Calculated properties

B2 OsAl, (210) surface plane
functional: DFT-r2SCAN
surface energy: 2.84 J/m^2

TiVTc₂ (Fm3̄m, No. 225), (311) surface plane
functional: DFT-r2SCAN
surface energy: 3.20 J/m^2

BiNbO4 (P-1), (10-1) surface
functional: DFT-r2SCAN
surface energy: 0.68 J/m^2

In2V2O7 (C2/m), (110) surface
functional: DFT-r2SCAN
surface energy: 0.92 J/m^2